Formula, Symmetry, System, Method, Remark, Mean Fermi velocity vF [×10⁵ m/s]
orthorhombic Sn6Au4K, Fddd, "r2SCAN structure, axes a < b < c", HSE06, -, 7.75
orthorhombic Pd9Hf5P7, Amm2, "r2SCAN structure, axes a < c < b", HSE06, -, 3.11
cubic Tl3Lu, Pm-3m, r2SCAN structure, HSE06, -, 11.6
tetragonal Cu8BaAs4, I4/m, r2SCAN structure, LAK, -, 4.97
hexagonal Pd5La, P6/mmm, r2SCAN structure, LAK, -, 4.11
tetragonal Cu2ScSi2, I4/mmm, r2SCAN structure, HSE06, -, 9.25
Ta3B4, Immm, "r2SCAN structure, axes a < b < c", r2SCAN + SOC, -, 7.65
tetragonal RhTi2, I4/mmm, r2SCAN structure, HSE06, -, 5.85
orthorhombic Ga8Ir3Lu3, Immm, "r2SCAN structure, axes a < b < c", r²SCAN, -, 4.31
tetragonal SnNi2Hf2, P4/mbm, r2SCAN structure, r2SCAN + SOC, -, 5.21
half-Heusler MgCuSb, F-43m, r2SCAN structure, r²SCAN, -, 5.99
Nb5Pd4P4, I4/m, r2SCAN structure, r2SCAN + SOC, -, 3.21
hexagonal PtSrSb, P-6m2, r2SCAN structure, LAK, "without dispersion, so weakly bound layers or chains may lie too far apart", 7.74
tetragonal Cu2As, P4/nmm, r2SCAN structure, r²SCAN, -, 8.42
orthorhombic GaNiLu, Pnma, "r2SCAN structure, axes b < a < c", PBEsol, -, 4.13
orthorhombic LuSi, Cmcm, "r2SCAN structure, axes c < a < b", LAK, -, 6.17
tetragonal ZrSiTe, P4/nmm, r2SCAN structure, PBEsol, "without dispersion, so weakly bound layers or chains may lie too far apart", 6.58
hexagonal Nb3SnS6, P6322, r2SCAN structure, HSE06, -, 4.54
A15 OsNb3, -, r2SCAN structure, HSE06, -, 5.99
orthorhombic RuTiSi, Pnma, "r2SCAN structure, axes b < a < c", PBEsol, -, 2.02
monoclinic Cd2Ba3As4, C2/m, "r2SCAN structure, axes b < c < a", LAK, "without dispersion, so weakly bound layers or chains may lie too far apart; its Fermi surface is small, so slight doping could change this greatly; it has a gap, or nearly one, in some functional, so may be no metal", 2.37
cubic Rh7Mg4As6, Im-3m, r2SCAN structure, LAK, -, 3.60
monoclinic La5B2N6, C2/m, "r2SCAN structure, axes b < c < a", r²SCAN, -, 4.92
tetragonal Hg2Pt, P4/mmm, r2SCAN structure, HSE06, the lattice has imaginary phonons at 295 K in one or more functionals, 13.1